Calculated properties

Compound, Space group, Method, Result, observed
C, Fd-3m, revTPSS, unit-cell edge length a 3.561 Å, "a = 3.567 Å (diamond, 300 K)"
YAlO₃, "Pnma, no. 62", BEEF-vdW, unit-cell edge length a 5.385 Å; length of lattice vector b 7.457 Å; lattice parameter c 5.231 Å, "a = 3.68 Å (perovskite, cubic or pseudocubic cell, on the paper's own axes)"